Computed values

tetragonal intermetallic MnPt6In (P4/mmm, No. 123) by MS-B86bl => mean density of states in a window of roughly ±0.2 eV centred on E_F 0.772 states/eV per atom, near-E_F spin polarization 16.74 %, highest spin moment of any atom 3.915 μB
trigonal potassium silver cobalt chloride (K2AgCoCl6) (P-3m1, No. 164) by PBEsol => single-crystal elastic constant C13 3.64 GPa, single-crystal elastic constant C33 35.10 GPa, single-crystal elastic constant C44 2.08 GPa, Poisson's ratio from the Hill-averaged bulk and shear moduli 0.317
Ir3Pb4 (R-3m) by MACE-MPA-0 (machine-learned potential) => G_VRH 36.66 GPa, Young's modulus E in the Hill approximation 99.29 GPa, single-crystal elastic constant C11 144.1 GPa, single-crystal elastic constant C12 88.95 GPa, single-crystal elastic constant C13 98.50 GPa, single-crystal elastic constant C33 166.5 GPa
CrPt4PdP (P4/mmm) by PBEsol => cell volume per atom 14.7 Å³/atom
tetragonal hafnium nickel arsenide (HfNi5As) (P4/mmm, No. 123), constrained to the TiNi5As lattice by HSE06 => calculated band gap 0.00 eV
tetragonal copper gallium telluride (Cu3GaTe4) (I-42m, No. 121) by PBEsol => lowest ω_opt(Γ) (< 0 if imaginary) 59.74 cm-1
rhombohedral Nb5Al2C2N (R-3m, No. 166) by PET-OMat-S (machine-learned potential) => bulk modulus B_0 183 GPa
orthorhombic intermetallic TaTiIr10 (Pmmm, No. 47), -2% biaxial strain parallel to (001) by r2SCAN (remark: doubtful) => strain energy 22.85 meV atom⁻¹